Simulation summary

Task: estimate the B2GP-PLYP-D3(BJ)//ωB97X-D3(BJ) result for the gas-phase dissociation ScCl2(NMe2) → ScCl(NMe2) + Cl (remark: not checked against measurements).
Answer: BDE at 0 K 5.41 eV

Q: What does r²SCAN-D4//ωB97X-D3(BJ) give for the gas-phase dissociation Co(vtms)(CO)2(NO) → Co(CO)2(NO) + SiMe3(vinyl) (vtms: vinyltrimethylsilane) (remark: not checked against measurements)?
A: The BDE at 0 K is 1.50 eV.

Task: estimate the PBE0-D3(BJ)//ωB97X-D3(BJ) result for the gas-phase dissociation MoF5(hmds) → MoF4(hmds) + F (hmds: bis(trimethylsilyl)amido) (remark: not checked against measurements).
Answer: BDE at 0 K 3.22 eV

Task: estimate the B2GP-PLYP-D3(BJ)//ωB97X-D3(BJ) result for the gas-phase dissociation NbCl5(NCMe) → NbCl5 + MeCN (NCMe: acetonitrile) (remark: not checked against measurements).
Answer: BDE at 0 K 0.82 eV

Task: estimate the r²SCAN-D4//ωB97X-D3(BJ) result for the gas-phase dissociation TaO(OH)(OtBu)2 → TaO(OH)(OtBu) + OtBu (remark: not checked against measurements).
Answer: BDE at 0 K 5.04 eV

Q: What does CCSD(T)//ωB97X-D3(BJ) give for the loss of AsH3 from NbF5(AsH3) to give NbF5 in the gas phase (remark: not checked against measurements)?
A: The BDE at 0 K is 0.39 eV.

Q: What does CCSD(T)//ωB97X-D3(BJ) give for the gas-phase dissociation RhCp(NH3) → RhCp + NH3 (remark: not checked against measurements)?
A: The BDE at 0 K is 1.16 eV.

Task: estimate the ωB97M-V//ωB97X-D3(BJ) result for the gas-phase dissociation ScCl3(PMe3) → ScCl3 + PMe3 (remark: not checked against measurements).
Answer: BDE at 0 K 1.54 eV

Q: What does r²SCAN-D4//ωB97X-D3(BJ) give for the gas-phase dissociation PMe2(SiMe3) → PMe(SiMe3) + CH3 (remark: not checked against measurements)?
A: The BDE at 0 K is 2.76 eV.

Q: What does PBE0-D3(BJ)//ωB97X-D3(BJ) give for the gas-phase dissociation ScPhCl2 → ScPhCl + Cl (remark: not checked against measurements)?
A: The BDE at 0 K is 5.22 eV.

Q: What does CCSD(T)//ωB97X-D3(BJ) give for the gas-phase dissociation Te(CF3)2 → Te(CF3) + CF3 (remark: not checked against measurements)?
A: The BDE at 0 K is 2.15 eV.

Q: What does CCSD(T)//ωB97X-D3(BJ) give for the gas-phase dissociation Si(iBu)Cl3 → Si(iBu)Cl2 + Cl (remark: not checked against measurements)?
A: The BDE at 0 K is 4.77 eV.

Task: estimate the CCSD(T)//ωB97X-D3(BJ) result for the gas-phase dissociation SiMe2(NHtBu) → SiMe2 + NHtBu (remark: not checked against measurements).
Answer: BDE at 0 K 3.17 eV

Q: What does CCSD(T)//ωB97X-D3(BJ) give for the gas-phase dissociation SnCl3(OSiH3) → SnCl2(OSiH3) + Cl (remark: not checked against measurements)?
A: The BDE at 0 K is 3.64 eV.

Task: estimate the CCSD(T)//ωB97X-D3(BJ) result for the gas-phase dissociation Se(NH2)(NHtBu) → Se(NH2) + NHtBu (remark: not checked against measurements).
Answer: BDE at 0 K 2.24 eV

Q: What does r²SCAN-D4//ωB97X-D3(BJ) give for the gas-phase dissociation Ni(vtms)(CO)3 → Ni(vtms)(CO)2 + CO (vtms: vinyltrimethylsilane) (remark: not checked against measurements)?
A: The BDE at 0 K is 0.94 eV.

Task: estimate the B2GP-PLYP-D3(BJ)//ωB97X-D3(BJ) result for the gas-phase dissociation YH(tBu)2 → YH(tBu) + tBu (remark: not checked against measurements).
Answer: BDE at 0 K 2.51 eV

Q: What does ωB97M-V//ωB97X-D3(BJ) give for the gas-phase dissociation Zr(NCO)(NMe2)3 → Zr(NCO)(NMe2)2 + NMe2 (remark: not checked against measurements)?
A: The BDE at 0 K is 3.86 eV.

Task: estimate the CCSD(T)//ωB97X-D3(BJ) result for the gas-phase dissociation YCl3(NHMe2) → YCl2(NHMe2) + Cl (remark: not checked against measurements).
Answer: BDE at 0 K 5.74 eV

Q: What does B2GP-PLYP-D3(BJ)//ωB97X-D3(BJ) give for the gas-phase dissociation Fe(CO)4(N2) → Fe(CO)3(N2) + CO (remark: not checked against measurements; the double hybrid and the other functionals disagree; spin-contaminated)?
A: The BDE at 0 K is 3.24 eV.

Q: What does r²SCAN-D4//ωB97X-D3(BJ) give for the gas-phase dissociation YCp2Br → YCp2 + Br (remark: not checked against measurements)?
A: The BDE at 0 K is 4.91 eV.

Task: estimate the r²SCAN-D4//ωB97X-D3(BJ) result for the gas-phase dissociation MgCpCl → MgCl + Cp (remark: not checked against measurements).
Answer: BDE at 0 K 3.44 eV

Task: estimate the CCSD(T)//ωB97X-D3(BJ) result for the gas-phase dissociation TiCl3(NCO) → TiCl3 + NCO (remark: not checked against measurements; some of this molecule's thresholds have a large triples correction).
Answer: BDE at 0 K 4.20 eV

Q: What does B2GP-PLYP-D3(BJ)//ωB97X-D3(BJ) give for the gas-phase dissociation Ir(iPr-amd)(C2H4) → Ir(iPr-amd) + C2H4 (iPr-amd: N,N'-diisopropylacetamidinato) (remark: not checked against measurements)?
A: The BDE at 0 K is 2.64 eV.